Hf5ZrFe8In2 (C2/m) | HSE | electronic DOS in a window of about ±0.4 eV centered on the Fermi energy: 0.442 states/eV per atom | energy of mixing ΔE_mix (reference states: Hf3Fe4In and Zr3Fe4In, both in space group R-3m): 5.233 meV/atom
C3Se2Cl4 (P21/m), neutral chlorine-site vacancy (site 3 of 3), calculated in a cell of 36 atoms | DD-RSH-CAM | calculated widest gap in the density of states around EF: 3.162 eV | calculated energy separation between the highest filled and lowest empty states: 3.162 eV | total spin moment ms of the cell: 1 Bohr magnetons | maximum site-projected spin moment: 0.393 Bohr magnetons